DFT results

Calculations on trimethylaluminium adsorbed on amorphous SiO2 with 4.1 OH per nm² (1.45 nm² cell) with transition-state theory on rev-vdW-DF2//r²SCAN+rVV10 (remark: not checked against measurements; one patch of a glass that a learned potential made; the slab has a lower form) yield an Arrhenius activation energy of molecular desorption at 250 °C of 0.85 eV, a log10 of the molecular desorption rate constant in s⁻¹ at 150 °C of 8.0, a log10 of the molecular desorption rate constant in s⁻¹ at 250 °C of 10.0, a log10 of the molecular desorption rate constant in s⁻¹ at 350 °C of 11.3 and a log10 of the molecular desorption rate constant in s⁻¹ at 450 °C of 12.2.
With transition-state theory on rev-vdW-DF2//r²SCAN+rVV10, we obtain for dicarbonyl(methylcyclopentadienyl)(nitrosyl)molybdenum adsorbed on a full inhibitor layer of (dimethylamino)trimethylsilane (bound by SiMe3(NMe2) → SiC5H14N* + ½ H2; 2.0 per nm²), less one molecule per cell, on bare W(110) (1.48 nm² cell) (remark: not checked against measurements; with estimated vibrations) an Arrhenius activation energy of molecular desorption at 250 °C of 5.55 eV, a log10 of the molecular desorption rate constant in s⁻¹ at 150 °C of -44.0, a log10 of the molecular desorption rate constant in s⁻¹ at 250 °C of -31.4 and a log10 of the molecular desorption rate constant in s⁻¹ at 350 °C of -22.8.
With transition-state theory on ωB97M-V//r²SCAN+rVV10, we obtain for Mo(CO)6 adsorbed on a-Si3N4 (F: 4.3 nm⁻², NH: 4.3 nm⁻²) (cell footprint 1.16 nm²) (remark: not checked against measurements; one patch of a glass that a learned potential made; the slab has a lower form) an Arrhenius activation energy of molecular desorption at 250 °C of 0.54 eV, a log10 of the molecular desorption rate constant in s⁻¹ at 150 °C of 10.3, a log10 of the molecular desorption rate constant in s⁻¹ at 250 °C of 11.6, a log10 of the molecular desorption rate constant in s⁻¹ at 350 °C of 12.4 and a log10 of the molecular desorption rate constant in s⁻¹ at 450 °C of 13.0.
With transition-state theory on r²SCAN+rVV10, we obtain for bis(ethylcyclopentadienyl)ruthenium adsorbed on a full inhibitor layer of acetic acid (bound by AcOH + OH* → C2H3O2* + H2O; 3.4 per nm²), less one molecule per cell, on amorphous WO3 with 4.1 OH per nm² (a model of tungsten's native oxide) (1.46 nm² cell) (remark: not checked against measurements; its electronic state is in doubt; one patch of a glass that a learned potential made; with estimated vibrations) an Arrhenius activation energy of molecular desorption at 250 °C of 0.89 eV, a base-10 logarithm of the Arrhenius A factor for non-dissociative desorption in s⁻¹ at 250 °C of 18.2, a log10 of the molecular desorption rate constant in s⁻¹ at 150 °C of 7.7, a log10 of the molecular desorption rate constant in s⁻¹ at 250 °C of 9.7 and a log10 of the molecular desorption rate constant in s⁻¹ at 350 °C of 11.1.
With transition-state theory on optB88-vdW//r²SCAN+rVV10, we obtain for bis(ethylcyclopentadienyl)ruthenium adsorbed on a full inhibitor layer of hexanethiol (bound by HexSH → C6H13S* + ½ H2; 6.1 per nm²), less one molecule per cell, on clean Cu(111) (cell footprint 1.48 nm²) (remark: not checked against measurements; with estimated vibrations) an Arrhenius activation energy of molecular desorption at 250 °C of 0.74 eV, a log10 of the molecular desorption rate constant in s⁻¹ at 150 °C of 9.4, a log10 of the molecular desorption rate constant in s⁻¹ at 250 °C of 11.1 and a log10 of the molecular desorption rate constant in s⁻¹ at 350 °C of 12.2.
With transition-state theory on rev-vdW-DF2//r²SCAN+rVV10, we obtain for (2,4-dimethylpentadienyl)(ethylcyclopentadienyl)ruthenium adsorbed on a full inhibitor layer of 3-hexyne (bound by hexyne → C6H9* + ½ H2; 2.8 per nm²), less one molecule per cell, on bare TiN(100) slab (cell footprint 1.78 nm²) (remark: not checked against measurements; its electronic state is in doubt; with estimated vibrations) an Arrhenius activation energy of molecular desorption at 250 °C of 0.70 eV, a log10 of the molecular desorption rate constant in s⁻¹ at 150 °C of 10.5 and a log10 of the molecular desorption rate constant in s⁻¹ at 250 °C of 12.2.
With transition-state theory on rev-vdW-DF2//r²SCAN+rVV10, we obtain for trimethylaluminium adsorbed on a full inhibitor layer of (dimethylamino)trimethylsilane (bound by SiMe3(NMe2) + H* → SiC3H9* + C2H7N; 2.7 per nm²), less one molecule per cell, on amorphous Al2O3 film surface with an areal OH density of 7.2/nm² (cell footprint 1.11 nm²) (remark: not checked against measurements; one patch of a glass that a learned potential made; the slab has a lower form; with estimated vibrations) an Arrhenius activation energy of molecular desorption at 250 °C of 1.55 eV, a log10 of the molecular desorption rate constant in s⁻¹ at 150 °C of 0.6, a log10 of the molecular desorption rate constant in s⁻¹ at 250 °C of 4.1 and a log10 of the molecular desorption rate constant in s⁻¹ at 350 °C of 6.5.
Calculations on tetrakis(ethylmethylamido)hafnium adsorbed on a full inhibitor layer of butanal (bound by butanal → C4H7O* + ½ H2; 3.8 per nm²), less one molecule per cell, on clean Ru(0001) (cell footprint 1.57 nm²) with transition-state theory on r²SCAN+rVV10 (remark: not checked against measurements; with estimated vibrations) yield an Arrhenius activation energy of molecular desorption at 250 °C of 1.10 eV, a base-10 logarithm of the Arrhenius A factor for non-dissociative desorption in s⁻¹ at 250 °C of 20.4, a log10 of the molecular desorption rate constant in s⁻¹ at 150 °C of 7.4, a log10 of the molecular desorption rate constant in s⁻¹ at 250 °C of 9.9 and a log10 of the molecular desorption rate constant in s⁻¹ at 350 °C of 11.6.
Calculations on H2O adsorbed on a full inhibitor layer of butanethiol (bound by BuSH + OH* → C4H9S* + H2O; 3.3 per nm²) on amorphous HfO2 film surface with an areal OH density of 6.7/nm² (cell footprint 1.19 nm²) with transition-state theory on HSE06-D3(BJ)//r²SCAN+rVV10 (remark: r2SCAN+rVV10 missed its lab check on layers' densities and losses; one patch of a glass that a learned potential made) yield an Arrhenius activation energy of molecular desorption at 250 °C of 0.44 eV, a log10 of the molecular desorption rate constant in s⁻¹ at 150 °C of 10.9, a log10 of the molecular desorption rate constant in s⁻¹ at 250 °C of 11.9, a log10 of the molecular desorption rate constant in s⁻¹ at 350 °C of 12.6 and a log10 of the molecular desorption rate constant in s⁻¹ at 450 °C of 13.1.
Calculations on Mo(CO)6 adsorbed on a full inhibitor layer of hexanethiol (bound by HexSH → C6H13* + S* + ½ H2; 2.6 per nm²), less one molecule per cell, on bare Mo(110) (1.54 nm² cell) with transition-state theory on rev-vdW-DF2//r²SCAN+rVV10 (remark: not checked against measurements; the adsorbed molecule has taken so much charge that it has all but reacted; with estimated vibrations) yield an Arrhenius activation energy of molecular desorption at 250 °C of 4.53 eV, a log10 of the molecular desorption rate constant in s⁻¹ at 150 °C of -33.5, a log10 of the molecular desorption rate constant in s⁻¹ at 250 °C of -23.1 and a log10 of the molecular desorption rate constant in s⁻¹ at 350 °C of -16.1.